CoPt3 (Pm-3m), neutral Co vacancy; r2SCAN with the RPA's correction; RPA-corrected cobalt vacancy formation energy: 1.51 eV
Co2MnGe (Fm-3m), neutral Co vacancy; r2SCAN with the RPA's correction; RPA-corrected cobalt vacancy formation energy: 0.82 eV